DFT results

zinc-blende AlP (space group F-43m, cubic), S$_{P}$, defects of charge +1 at 1 × 10²⁰ cm⁻³, no scattering by free electrons or holes
functional: PBEsol (partly with r2SCAN force constants) + T-matrix and Boltzmann transport
remark: the same calculation in r2SCAN missed its lab check on dopants that give free carriers; the defect's scattering is probably a little low
lattice contribution to the thermal conductivity at 200 K: 137 W/mK
lattice contribution to the thermal conductivity at 400 K: 54.4 W/mK
lattice contribution to the thermal conductivity at 600 K: 33.1 W/mK

alpha-Al2O3 (space group R-3c), C on Al's site next to C on O's site, charge -3, atom: C with 1 C at 1.25 Å and 1 Al at 2.06 Å, part of the defect
functional: PBEsol ΔSCF on r2SCAN geometries
remark: such values missed their lab check; less sure, as charge may have moved towards the hole
C 1s core-level binding energy shift relative to substitutional C on the Al site in charge state +1: -8.88 eV

Si–N hydrolysis at Si(OH)$_{2}$-NH in cyclic Si(OH)$_{2}$NH(SiH$_{2}$NH) (silicon nitride cluster model, aq, H$_{3}$PO$_{4}$-assisted), with 3 extra explicit water molecules and 1 M etchant, via an associative route
functional: ωB97M-V/SMD//B3LYP-D4
remark: this method missed its lab check; the change with temperature is unreliable; ωB97M-V's Si-N barriers are far below those from measured etch rates
ΔG‡ at 80 °C (maximum rise in G from the reactants or any prior minimum): 26.1 kJ/mol
log10(k$_{Eyring}$/s⁻¹) per bond at 80 °C with 1 mol/L etchant: 9.0
ΔG‡ at 160 °C (maximum rise in G from the reactants or any prior minimum): 41.6 kJ/mol
log10(k$_{Eyring}$/s⁻¹) per bond at 160 °C with 1 mol/L etchant: 7.9

Ta in place of Hf paired with N in place of O at the 180° domain wall on (010) in polar orthorhombic (Pca21) Hf0.5Zr0.5O2, with the tetragonal pattern reversed and the polar layers in register, which is locally Pbca, cations ordered in planes that alternate along c, charge 0, defect at (0, 0, 0) and (0.25, -0.25, 0.25) of the non-polar parent's cell, 3-fold O site, one defect per 53 Å² of wall, wall moving with oxygen crossing the cation plane
functional: PBEsol on r2SCAN+rVV10 geometries
remark: not checked against measurements
domain-wall step barrier through the defect, easier direction: 0.753 eV
activation energy for the domain wall to step through the defect (harder direction): 0.854 eV
highest overall energy barrier for domain-wall motion past the defect in the easier direction: 0.809 eV
largest overall uphill energy for the domain wall to get past the defect, harder of the two directions: 0.854 eV
energy barrier for moving the defect-free domain wall over the same wall area: 0.729 eV

Si(111) whose top-layer Si atoms each carry one Cl, etch step (*Si)3SiCl + Cl2(g) → (*Si)2SiCl2 + *SiCl (Cl2 breaking the Si-Si back bond), surface unit cell of 1.15 nm²
functional: RPBE//r2SCAN+rVV10
remark: not checked against measurements; an adsorbed atom ends beneath the surface
reaction energy relative to the separated reactants, at the most favorable site found: 1.93 eV

Ir4 cluster on Rh(111), adsorption only, no surface reaction
functional: RPBE
remark: the same calculation in r2SCAN+rVV10 missed its lab check
energy of the heaped or upright form less the flat-lying form: 0.50 eV

thermal ALD of Al3Sc on Al/Sc-terminated Al3Sc(111) from ScCp2Cl, then Al(CH3)3, then H2, doses: 10 Pa for 2 s then 100 Pa for 10 s then 100 Pa for 10 s, with 5 s purges
functional: a mean-field microkinetic model on rev-vdW-DF2 (worse than guessing on published processes)
remark: this model missed its lab check; the model has no sink for the precursor's carbon, so any that stays limits growth; saturation is unsure, as dense layers rebuild the surface; no growth of Al3Sc, with solid C favoured; that may be false, as this functional puts deposition too far uphill
net growth per cycle (GPC) of Al at 100 °C: 0.00 atoms/nm²
net growth per cycle (GPC) of Sc at 100 °C: 0.00 atoms/nm²
net growth per cycle (GPC) of Al at 300 °C: 0.23 atoms/nm²
net growth per cycle (GPC) of Sc at 300 °C: 0.048 atoms/nm²

gaseous NiCl2(NH2Me)
functional: r2SCAN-D4//PBE0-D3(BJ)
triplet → BS singlet spin-state energy ΔE: 39.4 kJ/mol

free pair of neutral technetium and hafnium atoms, head-on impact, CM-frame energies, lowest electronic state obtained
functional: scalar-relativistic PBE0
remark: not checked against measurements
minimum interatomic separation R$_{min}$ in a collision at 300 eV: 0.929 Å
minimum interatomic separation R$_{min}$ in a collision at 1000 eV: 0.705 Å
minimum interatomic separation R$_{min}$ in a collision at 3000 eV: 0.521 Å

first transition state in SiBN hydrolysis in liquid water, modeled as Si-N bond breaking in the Si(OH)$_{3}$-NHBH$_{2}$ cluster, 3 further explicit waters, in pure water, associative path; at this point: Si-O forms and 2 H transfers
functional: B3LYP-D4/C-PCM
Si-N bond distance (bond to the leaving group): 1.785 Å
imaginary-mode frequency ν$_{i}$ (magnitude): 688 cm-1
interatomic distance r(Si-O) for the developing bond: 1.801 Å
angle between the forming bond and the leaving-group bond: 89 degrees

hydroxylated MgO(111), with 13.1 bridging OH per nm², band of the O-H stretch of OH bonded to three Mg (12 modes per cell), 0.9 nm² supercell
functional: r2SCAN+rVV10
remark: such values missed their lab check in r2SCAN+rVV10
position of the band's lowest-lying mode in the harmonic approximation: 3900 cm-1
harmonic wave number of the uppermost mode in the band: 3906 cm-1

amorphous In-Ga-O with In:Ga = 2:1, In atom (bonded to 6 O; 2.38 Å from the defect) at interstitial H (charge -1; as a hydroxyl; nearest metals In at 2.4 Å, In at 2.6 Å, In at 2.7 Å, In at 2.8 Å and Ga at 3.1 Å)
functional: HSE06 on r2SCAN geometries
remark: such values missed their lab check, which had only other elements; a learned potential made the glass; metals trap two of the electrons, and in HSE06 such forms are almost never as stable as charge +1
¹¹⁵In NQCC (C_Q): 94 MHz